Computed values

Sn$_{2}$Sc$_{6}$C (space group Fm$\bar{3}$m, No. 225); HSE06; theoretical bandgap energy: 0.00 eV
WScB$_{2}$ (space group Amm2, No. 38); RPA@r²SCAN; enthalpy of formation: -0.55 eV atom⁻¹
Ga$_{2}$PdCuSr (space group I$\bar{4}$m2, No. 119); HSE06; theoretical bandgap energy: 0.00 eV
AuAgBa$_{2}$O$_{4}$ (space group C2/m, No. 12); CAM-B3LYP (remark: without LO-TO splitting); ω$_{max}$(Γ): 629 cm⁻¹
ThNa$_{2}$Br$_{3}$Cl$_{3}$ (space group P31m, No. 157); rVV10 (remark: doubtful); directional harmonic mean hole mass ⟨1/m$_{h}$*⟩⁻¹: 2.231 m₀
PbMgSSe (space group P4/mmm, No. 123), in the unit cell of MgCdSSe; r²SCAN; nearest-neighbor distance averaged over all atoms: 2.737 Å; ⟨d$_{NN}$⟩ (Pb site, 6-fold coordination): 2.742 Å
ZnCoSc (space group Imma, No. 74); PBEsol; Debye temperature Θ$_{D}$ from the average sound velocity: 422.2 K
chalcopyrite Ga$_{2}$AsP; SOGGA; enthalpy of formation: -0.32 eV atom⁻¹
ZnAuMg$_{6}$ (space group I4/mmm, No. 139); HSE06 (remark: doubtful: it includes the strain energy of another functional's geometry); enthalpy of formation: -0.16 eV atom⁻¹
MnRhPtAl (space group F-43m); rSCAN (remark: doubtful: it includes the strain energy of another functional's geometry); enthalpy of formation: -0.90 eV atom⁻¹
SnSe2 (space group R-3m); HSE06+D3(BJ) (remark: doubtful); theoretical smallest valence-to-conduction band gap at the same k-point: 1.037 eV; vs lab value: SnSe2 (CdI2 type (C6), P-3m1): smallest direct gap 1.62 eV (direct transition, optical absorption)
Sn5S2Se2Te (space group R3m), +2.4% biaxial strain in the (10-10) plane; PET-OMat-S (machine-learned potential); V/N: 28.5 Å3/atom